First-principles data

When substitutional W on the Sc site (3-fold site) in GaN3Sc4 (P6_3/mmc, no. 194) (3.12% W) is calculated with r2SCAN+SOC, the N(E) within ~0.4 eV of E_F is 0.205 states/eV per atom.
When A15 Nb3Sn (Pm-3n, no. 223) is calculated with N12, the N(E) within ~0.4 eV of E_F is 1.176 states/eV per atom.
When CHf2In2Ti4 (I4/mmm, no. 139) is calculated with BEEF-vdW, the N(E) within ~0.4 eV of E_F is 1.049 states/eV per atom.
We ran rev-vdW-DF2 on Ni4Sb2Y (P4_2/mnm, no. 136) and found that its N(E) within ~0.4 eV of E_F is 0.792 states/eV per atom.
When substitutional Mo on the Ta site in cubic Laves phase Cr2Ta (12.5% Mo) is calculated with LDA, the N(E) within ~0.4 eV of E_F is 1.149 states/eV per atom.
When Ag substituting for Ir (6-fold site) in Sc4Ir7Ge6 (Im-3m) (14.3% Ag) is calculated with M06-SX, the N(E) within ~0.4 eV of E_F is 0.262 states/eV per atom.
We ran HSE06 on Al6NiRu5 (P4/mmm, no. 123) and found that its N(E) within ~0.4 eV of E_F is 0.478 states/eV per atom.
We ran BEEF-vdW on substitutional Ni on the Rh site in AgMg5Rh (P4/mmm, no. 123) (1 in 4) and found that its N(E) within ~0.4 eV of E_F is 0.435 states/eV per atom.
When substitutional W on the In site in B1 InP (1 in 16) is calculated with PBEsol, the N(E) within ~0.4 eV of E_F is 0.402 states/eV per atom.
We ran HSE06 on substitutional Au on the Ni site (site 1 of 2) in Co7Ni2Pd (P3m1, no. 156) (25% Au) and found that its N(E) within ~0.4 eV of E_F is 0.281 states/eV per atom, its spin polarisation near the Fermi level is -20.79 %, its net magnetic moment of the simulation cell (spin only) is 32 Bohr magnetons and its largest single-site spin moment (m_max) is 2.307 Bohr magnetons.
We ran mTASK on a neutral missing Mg atom in MgSn2Y (I-42m, no. 121) (32-atom cell) and found that its N(E) within ~0.4 eV of E_F is 0.283 states/eV per atom.
We ran OFR2 on neutral antisite Zr on the Cu sublattice in Al3Cu2PdZr3 (P31m, no. 157) (27-atom cell) and found that its N(E) within ~0.4 eV of E_F is 0.620 states/eV per atom.
We ran r2SCAN+SOC on Ga4NiSr2Zn3 (C222, no. 21) and found that its N(E) within ~0.4 eV of E_F is 0.446 states/eV per atom.
We ran r2SCAN on Sc substituting for Ta in Ta2W3Mo2 (C2/m) (12.5% Sc) and found that its N(E) within ~0.4 eV of E_F is 0.487 states/eV per atom.
When substitutional La on the Ta site in MoNTa (P4/nmm, no. 129) (1 in 8) is calculated with r2SCAN, the N(E) within ~0.4 eV of E_F is 0.261 states/eV per atom.
We ran rVV10 on a neutral missing Mo atom (site 2 of 2) in Mo2S8TaV (Pmm2, no. 25) (24-atom cell) (remark: doubtful: the cell, or its vacuum, may be too small for this result) and found that its N(E) within ~0.4 eV of E_F is 0.427 states/eV per atom.
We ran EV93 on TiFe2Ir (F-43m) and found that its N(E) within ~0.4 eV of E_F is 0.477 states/eV per atom, its spin polarisation near the Fermi level is -17.60 % and its largest single-site spin moment (m_max) is 2.906 Bohr magnetons.
When substitutional Cu on the Pt site in GeIrPt (F-43m, no. 216) (1 in 8) is calculated with rVV10, the N(E) within ~0.4 eV of E_F is 0.335 states/eV per atom.
When a neutral Ga-on-Ti antisite (14-fold site) in Ti4GaC2 (Cmcm) (42-atom cell) is calculated with LDA, the N(E) within ~0.4 eV of E_F is 0.534 states/eV per atom.
When a neutral missing Mg atom (site 1 of 3) in BiMg5Rh6 (C2/m, no. 12) (36-atom cell) is calculated with PBEsol, the N(E) within ~0.4 eV of E_F is 0.501 states/eV per atom.
We ran PBEsol on Si5Sn (Cmc2_1, no. 36) and found that its N(E) within ~0.4 eV of E_F is 0.078 states/eV per atom.
We ran HSE06 on a neutral Ag vacancy (14-fold site) in CaMg2LaAg4 (R-3m) (32-atom cell) and found that its N(E) within ~0.4 eV of E_F is 0.495 states/eV per atom.
When a neutral Ga-on-Zn antisite in Sc3ZnGa2 (P4/mmm) (24-atom cell) is calculated with r2SCAN, the N(E) within ~0.4 eV of E_F is 0.501 states/eV per atom.
When a neutral missing Cu atom (next to 11 Cu and 1 P) in Cu8P (I4/mmm, no. 139) (27-atom cell) is calculated with PBEsol, the N(E) within ~0.4 eV of E_F is 0.331 states/eV per atom.
We ran PBEsol on substitutional Ru on the Ta site (10-fold site) in SiTa2 (Pnma, no. 62) (1 in 16) and found that its N(E) within ~0.4 eV of E_F is 0.491 states/eV per atom.
We ran PBEsol on S4Se3SiY8 (R-3m, no. 166) and found that its N(E) within ~0.4 eV of E_F is 0.363 states/eV per atom.
We ran r2SCAN on Si substituting for C in V3C (Cmcm) (1 in 6) and found that its N(E) within ~0.4 eV of E_F is 0.569 states/eV per atom.
We ran r2SCAN+D3(BJ) on NbS4Se2Sn2 (C2/m, no. 12) and found that its N(E) within ~0.4 eV of E_F is 0.286 states/eV per atom and its energy relative to the composition-weighted average of NbSn2S6 and NbSn2Se6 in their C2/m forms is 10.22 meV atom⁻¹.
We ran PBEsol on substitutional Hg on the Zn site in GaNiO4Zn (Imma, no. 74) (1 in 4) and found that its N(E) within ~0.4 eV of E_F is 0.275 states/eV per atom, its spin polarisation near the Fermi level is 75.11 %, its net magnetic moment of the simulation cell (spin only) is 3.946 Bohr magnetons and its largest single-site spin moment (m_max) is 0.819 Bohr magnetons.
When substitutional O on the N site in AuMg3N (Pm-3m, no. 221) (1 in 8) is calculated with TASK, the N(E) within ~0.4 eV of E_F is 0.270 states/eV per atom.
When substitutional vanadium on the W site in Mo5W4 (I4/mmm, no. 139) (8.33% V) is calculated with r2SCAN+SOC, the N(E) within ~0.4 eV of E_F is 0.521 states/eV per atom.
When As3InPd4Sr2 (C222, no. 21) is calculated with optB88-vdW, the N(E) within ~0.4 eV of E_F is 0.535 states/eV per atom.